Simulation summary

When Au3 Bi3 Sn1 [R3̄] is calculated with DFT-r2SCAN, the volume per atom is 27 Å³ per atom.
When an In substitutional on Ga (4-fold site) in Au4 Ga3 Ge1 Sr2 [C222] (1 of 9 replaced) is calculated with DFT-r2SCAN, the density of states N(E) averaged over approximately EF ± 0.4 eV is 0.391 states/eV per atom.
When Al1 Cu3 Pt1 [R3m] is calculated with DFT-HSE06, the density of states N(E) averaged over approximately EF ± 0.4 eV is 0.317 states/eV per atom.
We ran rev-vdW-DF2 on a Sn substitutional on Sb in As2 Hf4 P1 Sb1 [P6̄m2] (1 of 4 replaced) (remark: doubtful: it includes the strain energy of another functional's geometry) and found that its substitution energy E_sub is 0.6 eV.
We ran DFT-r2SCAN on a Lu substitutional on Hf (site 2 of 2) in Ca1 Hf4 O12 Sr3 [Pm] (1 of 8 replaced) (remark: doubtful) and found that its substitution energy E_sub is 3.3 eV.
When a (101)-oriented surface of Ca1 Zn5 Zr4 [P4/mmm] (13.2 Å thin film) is calculated with r2SCAN+rVV10, the γ_surf is 1.9 J/m².
When Ag1 F6 Ga1 Rb1 [C2] is calculated with DFT-PBEsol (remark: without LO-TO splitting), the maximum zone-center phonon frequency (no LO-TO splitting) is 523 cm⁻¹.
We ran rev-vdW-DF2 on P2 Y1 Zr1 [R3̄m] (remark: doubtful: it includes the strain energy of another functional's geometry) and found that its E_form is -1.6 eV per atom.
When As4 Fe2 Hf7 Ni2 Zr1 [Cm] is calculated with DFT-HSE06 (remark: doubtful: it includes the strain energy of another functional's geometry), the mixing enthalpy with respect to Pm Zr₄FeNiAs₂ and Pm Hf₄FeNiAs₂ is 3.307 meV per atom.
We ran r2SCAN+SOC on a (100)-oriented surface of Hf1 Nb1 Sn1 [I4/mmm] (6.0 Å thin film) and found that its calculated E_gap is 0.0 eV.
We ran DFT-PBEsol on a neutral Pt-on-Zn antisite (site 2 of 2) in TaPt4Zn3 [P4/mmm] (32-atom cell) and found that its density of states N(E) averaged over approximately EF ± 0.4 eV is 0.380 states/eV per atom.
When the (110) surface of NbP2 [C2/m] (9.0 Å film) is calculated with DFT-HSE06, the calculated E_gap is 0.0 eV.
When a Mn substitutional on Co (site 2 of 3) in Co2 Ir1 Ti3 [P3̄m1] (1 of 12 replaced) is calculated with DFT-r2SCAN, the density of states N(E) averaged over approximately EF ± 0.4 eV is 0.549 states/eV per atom, the spin polarization ratio near the Fermi energy is 58.23 %, the cell spin magnetic moment is 14.21 μB and the highest spin magnetic moment among all atomic sites is 1.582 μB.
We ran HSEsol on MnAu4Ag [P4/mmm] (remark: not the ground state) and found that its magnetic moment is 0.8 Bohr magnetons per atom.
We ran DFT-r2SCAN on a (110)-oriented surface of Pb5 S6 Sn1 [P2/m] (7.2 Å thin film) and found that its γ_surf is 0.3 J/m².
We ran DFT-HSE06 on a (100)-oriented surface of Nb1 Si4 Ti1 [C2/m] (13.6 Å thin film) and found that its calculated E_gap is 0.0 eV.